Simulation summary

ωB97M-V//r²SCAN+rVV10 predicts that an inhibitor layer of hexamethyldisilazane (bound by SiMe3(NHSiMe3) + H* → SiC3H9* + SiC3H11N) on methylated amorphous SiO2 with 2.8 × 10¹⁴ Si-CH3/cm² and 1.4 × 10¹⁴ OH/cm² (SiOCH model) (supercell area of 1.45 nm²) (remark: r2SCAN+rVV10 missed its lab check on layers' densities and losses; another form might fill its gaps; one patch of a glass that a learned potential made; the slab may have a lower form) has a saturation density of molecules, until sites are exhausted or further molecules bind over 0.5 eV more weakly than the first of 0.7 molecules per nm².